crystal & system & theory & remark & result \\
\hline
amorphous Al2O3 with 7.2 OH per nm², carrying the product of O-H* + Ru(C6H6)(chd) → O-Ru(C6H6)(chd·H)* & reaction Ru(C6H6)(chd·H)* + H2 → Ru(chd·H)(H2)* + C6H6 (with the co-reactant's H-H bond parted), 1.11 nm² cell & r²SCAN+rVV10 & one patch of a glass that a learned potential made; the slab has a lower form & QTAIM charge of the reacting Ru atom at the transition state 0.87 e \\
bare Ru(0001) & reaction Ru(acac)3 → C15H20O6Ru* + H* (by C-H scission; Ru(acac)3 = tris(acetylacetonato)ruthenium) at a full inhibitor layer of bis(dimethylamino)dimethylsilane (bound by SiMe2(NMe2)2 → SiC6H17N2* + ½ H2; 1.9 per nm²), 1.57 nm² cell & r²SCAN+rVV10 & - & QTAIM charge of the reacting Ru atom at the transition state 0.01 e; QTAIM charge of the reacting C atom at the transition state -0.19 e; QTAIM charge of the reacting H atom at the transition state -0.07 e \\
clean Cu(111) & reaction Ru(chd)(CO)3 → Ru(chd)(CO)2* + CO* (Ru(chd)(CO)3 = tricarbonyl(1,3-cyclohexadiene)ruthenium) at a full inhibitor layer of pyridine (bound by pyridine → C5H4N* + ½ H2; 4.7 per nm²), less one molecule per cell,, 1.48 nm² cell & r²SCAN+rVV10 & an unconfirmed saddle; the inhibitors move aside, over an unknown barrier & QTAIM charge of the reacting Ru atom at the transition state 0.64 e; QTAIM charge of the reacting C atom at the transition state 0.74 e \\